DFT results

At the r²SCAN+rVV10 level, a C atom (in C12H15Hf; bonded to 3 H and C; one of 2 alike) of the adsorbed product of the step O-Hf(MeCp)2(OMe)* → O-HfH(MeCp)2* + H2C=O (earlier: Hf(MeCp)2Me(OMe) binds at O-H and loses Me as CH4) on α-cristobalite SiO2(101) with 4.9 single silanols per nm² (coverage 0.61 per nm²) (remark: the product may have lower forms) shows a d(C–H) of 1.09 Å, an interatomic distance between bonded C atoms of 1.49 Å and a vertical offset Δz from the highest non-H atom of the pre-adsorption surface of 3.0 Å.